First-principles data

Q: What does HSE06 + spin-orbit coupling give for Y3NTe3 (space group P21/c, monoclinic)?
A: The S (undoped, highest-σ direction, 900 K) is 527 μV K⁻¹, the intrinsic S at T = 900 K along the principal axis with the second-largest σ is 298 μV K⁻¹ and the 900 K undoped thermopower along the axis of third-highest σ is 352 μV K⁻¹.

Task: estimate the HSE06 + spin-orbit coupling result for chalcopyrite zinc tin phosphide.
Answer: ni at 900 K 1.2e+15 cm^-3

Task: estimate the r2SCAN+U result for ilmenite-type sodium manganese trichloride.
Answer: mass-specific isochoric heat capacity at 298 K 0.643 J/(g K)

Q: What does r2SCAN+U give for MnNbO4 (space group C2/m) (at 600 K)?
A: The phononic part of the thermal conductivity is 4.0 W/mK, the lattice thermal conductivity κ_pure of isotopically pure material is 4.0 W/mK, the lattice thermal conductivity κL for 100 nm grains is 3.2 W/mK, the thermal diffusivity α (lattice only) is 1.4 mm²/s, the isochoric heat capacity Cv is 2.96 MJ/(m³ K) and the Cv-weighted anharmonic phonon linewidth as % of frequency is 4.6.

Task: estimate the r2SCAN+rVV10 result for barium tritelluride (space group P-421m, tetragonal).
Answer: rms displacement of Ba along c at 298 K 0.109 Å, √⟨u_⊥c²⟩ of Ba at 298 K 0.145 Å, rms displacement of Te along c at 298 K 0.125 Å and √⟨u_⊥c²⟩ of Te at 298 K 0.117 Å

Q: What does HSE06 give for nickel hexafluorosilicate (space group R-3, rhombohedral)?
A: The high-frequency relative permittivity is 2.10, the index of refraction is 1.45, the Δn is 0.007, the reflectance R (hν < Eg) is 0.034 and the electronic polarisability is 5.54 Å³ per formula unit.

Q: What does r2SCAN give for aluminum monoxycarbide (space group Pna21, orthorhombic) (remark: signs depend on the cell's orientation)?
A: The electronic contribution to the Pockels coefficient r33 is 0.47 pm/V, the electronic contribution to the Pockels coefficient r42 is -0.04 pm/V, the electronic contribution to the Pockels coefficient r23 is -0.04 pm/V, the electronic contribution to the Pockels coefficient r13 is 0.16 pm/V and the electronic contribution to the Pockels coefficient r51 is 0.15 pm/V.

Task: estimate the r2SCAN result for copper germanium selenide (space group Cc, monoclinic) (300 K).
Answer: lattice thermal conductivity along the a axis 4.7 W/mK, phonon thermal conductivity along b 4.4 W/mK and lattice thermal conductivity along [001] 4.5 W/mK
Experimentally, Cu2GeSe3 (low-temperature modification) has a thermal conductivity of 2.4 W/(m K) (sample with excess chalcogen) and a thermal conductivity of 2.4 W/(m K) (sample with excess Se).

Q: What does HSE06 give for Ca2(Se2O5)(SeO3) (space group P-1, triclinic)?
A: The high-frequency relative permittivity is 3.07, the index of refraction is 1.75, the Δn is 0.174, the reflectance R (hν < Eg) is 0.075 and the electronic polarisability is 19.1 Å³ per formula unit.

Q: What does r2SCAN give for BiGeF7 (space group P21, monoclinic) (remark: signs depend on the cell's orientation)?
A: The ionic Pockels coefficient r12 is -1.70 pm/V, the ionic Pockels coefficient r22 is -1.89 pm/V, the ionic Pockels coefficient r61 is -1.24 pm/V, the ionic Pockels coefficient r43 is -0.98 pm/V, the ionic Pockels coefficient r32 is -0.36 pm/V and the ionic Pockels coefficient r63 is -0.19 pm/V.

Task: estimate the r2SCAN+rVV10 result for spinel Lu2CdSe4 (300 K).
Answer: frequency ω at which the normalized cumulative κL of 100 nm grains reaches 50% 35 cm⁻¹ and frequency ω at which the normalized cumulative κL of 100 nm grains reaches 90% 105 cm⁻¹

Q: What does r2SCAN give for LaCr4Al8 (space group I4/mmm, tetragonal) (remark: without LO-TO splitting)?
A: The highest-frequency Γ mode without LO–TO splitting is 368 cm⁻¹.